DFT results

1. clean molybdenum (110) surface, reaction AlCl3 → AlCl* + Cl* + Cl* at a full inhibitor layer of (dimethylamino)trimethylsilane (bound by SiMe3(NMe2) → SiC5H14N* + ½ H2; 2.0 per nm²), less one molecule per cell,, 1.54 nm² surface unit cell, gas-phase pressure of 10 Pa: transition-state theory on rev-vdW-DF2//r2SCAN+rVV10 (remark: not checked against measurements; an upper limit; with estimated vibrations) log10 of the reactive uptake coefficient at 250 °C 0.0
2. clean ruthenium (0001) surface, reaction C8H20NSi* → CH2* + C7H18NSi* at a full inhibitor layer of butyl(dimethylamino)dimethylsilane (bound by SiMe2(nBu)(NMe2) → SiC8H20N* + ½ H2; 1.9 per nm²), A = 1.57 nm² per cell: transition-state theory on optB88-vdW//r2SCAN+rVV10 (remark: r2SCAN+rVV10 missed its lab check on layers' densities and losses; the products may lie far above their lowest places; with estimated vibrations) log10 k<sub>r</sub> (reverse reaction, k<sub>r</sub> in s⁻¹) at 250 °C 7.7
3. amorphous HfO<sub>2</sub> surface bearing 6.7 OH groups per nm², reaction [C6H5N]H* + ZrCp(NMe2)3 → [C6H5N]Zr(C5H5)(NMe2)2* + HNMe2 (ZrCp(NMe2)3 = (cyclopentadienyl)tris(dimethylamido)zirconium) at a full inhibitor layer of aniline (bound by aniline + OH* → C6H6N* + H2O; 4.2 per nm²), 1.19 nm² surface unit cell, gas-phase pressure of 10 Pa: transition-state theory on HSE06-D3(BJ)//r2SCAN+rVV10 (remark: not checked against measurements; from a constrained structure, not a true saddle; one patch of a glass that a learned potential made; with estimated vibrations) log10(k/s⁻¹) from the adsorbed state at 250 °C -25.8
4. Cu(100) with 0.5 ML Cl in fourfold hollows, c(2×2), RuO4 adsorbed, 1.01 nm² surface unit cell, gas-phase pressure of 10 Pa: transition-state theory on rev-vdW-DF2//r2SCAN+rVV10 (remark: not checked against measurements) log10 of the equilibrium site occupancy (fraction of sites) by the intact molecule at 250 °C, neglecting reactions -9.1
5. hydroxylated hexagonal La2O3(0001), with 10.0 OH per nm², reaction MoCl5 → MoCl4* + Cl* at a full inhibitor layer of butanethiol (bound by BuSH + OH* → C4H9S* + H2O; 5.8 per nm²), 1.20 nm² cell, gas at 10 Pa: transition-state theory on rev-vdW-DF2//r2SCAN+rVV10 (remark: not checked against measurements; a structure isn't fully relaxed; a surface atom is drawn up, over an unknown barrier; from a constrained structure, not a true saddle; the final products' energy is unknown; the slab has a lower form; the surface has many forms, and lower ones may exist; with estimated vibrations) log10 of the site-normalized net reaction rate in s⁻¹ at 250 °C, with competing channels neglected -35.7, log10 of the site-normalized net reaction rate in s⁻¹ at 400 °C, with competing channels neglected -28.1, log10 of the site-normalized net reaction rate in s⁻¹ at 550 °C, with competing channels neglected -23.2
6. amorphous Si3N4 with 4.3 NH2 and 4.3 NH per nm², reaction N-H* + Ru(EtCp)2 → N-Ru(EtCp)* + EtCpH (Ru(EtCp)2 = bis(ethylcyclopentadienyl)ruthenium) at a full inhibitor layer of phenol (bound by phenol → C6H5O* + H*; 1.7 per nm²), less one molecule per cell,, 1.16 nm² cell: rev-vdW-DF2//r2SCAN+rVV10 (remark: not checked against measurements; its edge-sharing tetrahedra may be unusually reactive; one patch of a glass that a learned potential made; the slab has a lower form) energy change of reaction from isolated reactants to adsorbed products 0.76 eV, reaction energy between isolated reactants and isolated products 2.13 eV
7. W(110) with a (2×1) array of threefold-coordinated O adatoms at a coverage of 0.5 ML, reaction Hf(NMe2)4 → Hf(NMe2)3* + NMe2* (Hf(NMe2)4 = tetrakis(dimethylamido)hafnium) at a full inhibitor layer of aniline (bound by aniline → C6H6N* + ½ H2; 3.5 per nm²), less one molecule per cell,, A = 1.70 nm² per cell: r2SCAN+rVV10 (remark: not checked against measurements; from a constrained structure, not a true saddle) energy of the transition state with respect to the separated reactants -0.10 eV, E<sub>a</sub> from the adsorbed state 1.03 eV
8. amorphous SiO<sub>2</sub> surface bearing 4.1 OH groups per nm², reaction [C8H17O3P]H* + Hf(NMe2)4 → [C8H17O3P]Hf(NMe2)3* + HNMe2 (Hf(NMe2)4 = tetrakis(dimethylamido)hafnium) at a full inhibitor layer of octylphosphonic acid (bound by OctPO3H2 + OH* → PC8H18O3* + H2O; 4.1 per nm²), 1.45 nm² surface unit cell, gas-phase pressure of 10 Pa: transition-state theory on ωB97M-V//r2SCAN+rVV10 (remark: not checked against measurements; one patch of a glass that a learned potential made; the slab has a lower form; with estimated vibrations) Arrhenius activation energy of the reaction from the adsorbed state at 250 °C 1.55 eV, log10(k/s⁻¹) from the adsorbed state at 250 °C -5.0, log10 of the reactive uptake coefficient at 250 °C -16.0
9. Co(0001) with 1 ML of H in fcc hollow sites, tricarbonyl(trimethylenemethane)ruthenium adsorbed, 0.84 nm² surface unit cell, gas-phase pressure of 10 Pa: transition-state theory on optB88-vdW//r2SCAN+rVV10 (remark: not checked against measurements; another reaction may be faster) log10 of the equilibrium site occupancy (fraction of sites) by the intact molecule at 250 °C, neglecting reactions -8.0
10. amorphous Al2O3 with 7.2 OH per nm², reaction Ru(dmpd)2 → Ru(dmpd)* + dmpd* (Ru(dmpd)2 = bis(2,4-dimethylpentadienyl)ruthenium), 2.22 nm² cell: r2SCAN+rVV10 (remark: not checked against measurements; one patch of a glass that a learned potential made; other bonds change too; the slab has a lower form) reaction energy with the products still adsorbed and the surface annealed, referenced to the separated reactants 1.07 eV
11. bare Pt(111), reaction Hf(NMe2)4 → C8H23HfN4* + H* (by C-H scission; Hf(NMe2)4 = tetrakis(dimethylamido)hafnium) at a full inhibitor layer of butylphosphonic acid (bound by BuPO3H2 → PC4H10O3* + ½ H2; 4.8 per nm²), 1.67 nm² cell, gas at 10 Pa: transition-state theory on r2SCAN+rVV10 (remark: not checked against measurements; from a constrained structure, not a true saddle; its electronic state is in doubt; other bonds change too; the final products' energy is unknown; with estimated vibrations) log10 of the site-normalized net reaction rate in s⁻¹ at 150 °C, with competing channels neglected -62.9, log10 of the site-normalized net reaction rate in s⁻¹ at 250 °C, with competing channels neglected -52.0, log10 of the site-normalized net reaction rate in s⁻¹ at 350 °C, with competing channels neglected -44.6
12. disordered RuO2 layer on Ru(0001), with 3.8 OH per nm² (a model of ruthenium's native oxide), carrying the product of WF6 → WF5* + F* (with further changes of bonds), reaction WF5* + H2 → WHF4* + HF, 1.57 nm² surface unit cell, gas-phase pressure of 10 Pa: transition-state theory on r2SCAN+rVV10 (remark: not checked against measurements; one patch of a glass that a learned potential made; the precursor's own reaction is doubtful) log10 of the site-normalized net reaction rate in s⁻¹ at 150 °C, with competing channels neglected -15.9, log10 of the site-normalized net reaction rate in s⁻¹ at 250 °C, with competing channels neglected -12.3, log10 of the site-normalized net reaction rate in s⁻¹ at 350 °C, with competing channels neglected -9.9, log10 of the site-normalized net reaction rate in s⁻¹ at 450 °C, with competing channels neglected -8.2
13. Si<sub>0.5</sub>Ge<sub>0.5</sub>(100)-2×1 surface with one hydrogen atom bonded to each end of every dimer, reaction PH2(tBu) → PH2* + tBu* (opening one of the surface's Si-Ge bonds; PH2(tBu) = (tert-butyl)phosphine), A = 1.22 nm² per cell: r2SCAN+rVV10 (remark: not checked against measurements; one random arrangement of the alloy) reaction energy with the products still adsorbed and the surface annealed, referenced to the separated reactants -0.18 eV
14. OH-covered wurtzite CoO(0001) (5.7 bridging OH/nm²) as a model for the native oxide on Co, reaction O-H* + SiMe2(NMe2)2 → O-SiMe2(NMe2)* + HNMe2 (SiMe2(NMe2)2 = bis(dimethylamino)dimethylsilane), A = 1.40 nm² per cell: r2SCAN+rVV10 (remark: this method missed its lab check on barriers; a lower path may exist) energy of the transition state with respect to the separated reactants 0.01 eV
15. bare TiN(100), reaction MoCl5 → MoCl4* + Cl* at a full inhibitor layer of benzaldehyde (bound by benzaldehyde → benzaldehyde*; 2.2 per nm²), less one molecule per cell,, 1.78 nm² cell: optB88-vdW//r2SCAN+rVV10 (remark: not checked against measurements; an unconfirmed saddle; its electronic state is in doubt; other bonds change too; the inhibitors move aside, over an unknown barrier) energy of the transition state with respect to the separated reactants -4.59 eV, E<sub>a</sub> from the adsorbed state 0.66 eV, transition-state destabilization by the inhibitor (positive if raised), inhibited minus uninhibited surface at their respective best sites 0.48 eV
16. AlN(0001) with its topmost Al atoms 75% NH<sub>2</sub>-capped and 25% NH<sub>3</sub>-capped, following MoOCl<sub>4</sub> chemisorption via N-H* + MoOCl<sub>4</sub> → N-MoOCl<sub>3</sub>* + HCl, reaction MoOCl3* + H2 → MoHCl3(OH)*, 1.00 nm² surface unit cell, gas-phase pressure of 10 Pa: transition-state theory on optB88-vdW//r2SCAN+rVV10 (remark: not checked against measurements; the polar slab has an unscreened field; the precursor's own reaction is doubtful; the product can fall back, so it assumes a further step that takes 1 s; with estimated vibrations) log10 of the site-normalized net reaction rate in s⁻¹ at 150 °C, with competing channels neglected -19.6, log10 of the site-normalized net reaction rate in s⁻¹ at 250 °C, with competing channels neglected -17.5, log10 of the site-normalized net reaction rate in s⁻¹ at 350 °C, with competing channels neglected -16.5, log10 of the site-normalized net reaction rate in s⁻¹ at 450 °C, with competing channels neglected -15.8
17. amorphous Si<sub>2</sub>N<sub>2</sub>O surface model with NH<sub>2</sub>, OH and NH groups at respective areal densities of 1.7, 3.4 and 3.4 nm⁻², reaction O-[C3H9Si]* + Hf(NMe2)4 → O-Hf(NMe2)3* + [C3H9Si]NMe2 (Hf(NMe2)4 = tetrakis(dimethylamido)hafnium) at a full inhibitor layer of (dimethylamino)trimethylsilane (bound by SiMe3(NMe2) + H* → SiC3H9* + C2H7N; 2.5 per nm²), 1.18 nm² surface unit cell, gas-phase pressure of 10 Pa: transition-state theory on ωB97M-V//r2SCAN+rVV10 (remark: not checked against measurements; an unconfirmed saddle; its edge-sharing tetrahedra may be unusually reactive; one patch of a glass that a learned potential made; the slab has a lower form; with estimated vibrations) log10(k/s⁻¹) from the adsorbed state at 250 °C -19.6
18. amorphous WO<sub>3</sub> with 4.1 × 10¹⁴ OH/cm² (model of W native oxide), MoO2Cl2 adsorbed on a full inhibitor layer of butylphosphonic acid (bound by BuPO3H2 + OH* → PC4H10O3* + H2O; 1.4 per nm²), 1.46 nm² surface unit cell, gas-phase pressure of 10 Pa: transition-state theory on HSE06-D3(BJ)//r2SCAN+rVV10 (remark: not checked against measurements; one patch of a glass that a learned potential made; with estimated vibrations) log10 of the equilibrium site occupancy (fraction of sites) by the intact molecule at 400 °C, neglecting reactions -8.6
19. hydroxylated monoclinic ZrO2(-111), with 4.5 bridging OH per nm², carrying the product of O-H* + MoCp2H2 → O-MoH2(C5H5)* + CpH, reaction MoH2(C5H5)* + H2 → MoH3* + CpH, 1.33 nm² surface unit cell, gas-phase pressure of 10 Pa: transition-state theory on HSE06-D3(BJ)//r2SCAN+rVV10 (remark: not checked against measurements; its electronic state is in doubt; the saddle covers only part of the step) log10 of the site-normalized net reaction rate in s⁻¹ at 150 °C, with competing channels neglected -12.8, log10 of the site-normalized net reaction rate in s⁻¹ at 250 °C, with competing channels neglected -9.0, log10 of the site-normalized net reaction rate in s⁻¹ at 350 °C, with competing channels neglected -6.4, log10 of the site-normalized net reaction rate in s⁻¹ at 450 °C, with competing channels neglected -4.5
20. a-MoO<sub>3</sub> with 4.1 OH/nm² (Mo native oxide model), H2O adsorbed on a full inhibitor layer of 3-hexyne (bound by hexyne + H* → C6H11*; 2.7 per nm²), A = 1.46 nm² per cell: transition-state theory on r2SCAN+rVV10 (remark: this method missed its lab check on layers' densities and losses; one patch of a glass that a learned potential made) Arrhenius activation energy of molecular desorption at 250 °C 0.86 eV, log10 of the attempt frequency for molecular desorption in s⁻¹ at 250 °C 16.5, log10 of the first-order rate constant for molecular desorption in s⁻¹ at 150 °C 6.3, log10 of the first-order rate constant for molecular desorption in s⁻¹ at 250 °C 8.3, log10 of the first-order rate constant for molecular desorption in s⁻¹ at 350 °C 9.6, log10 of the first-order rate constant for molecular desorption in s⁻¹ at 450 °C 10.5